First-principles data

When an O atom (bonded to 3 In and 1 Zn; 3.12 Å from the defect) at interstitial H (charge +1; as a hydroxyl; nearest metals Ga at 2.4 Å, Ga at 2.5 Å, In at 2.5 Å, In at 2.6 Å and Zn at 3.3 Å) in amorphous InGaZnO4 is calculated with LAK on r2SCAN geometries (remark: such values missed their lab check; a learned potential made the glass), the ¹⁷O quadrupole coupling C_Q (eQV_zz/h) is 2.51 MHz.